TlScF6 (R-3) was studied in PET-OMat-S (machine-learned potential) (remark: without LO-TO splitting), where its highest phonon wavenumber at q = 0 (without LO–TO splitting) equals 559 cm-1. Within r2SCAN, the magnesium cadmium zinc oxide Mg$_2$CdZnO$_4$ (P-42m, no. 111) (remark: without LO-TO splitting) is found to have a highest phonon wavenumber at q = 0 (without LO–TO splitting) of 535 cm-1.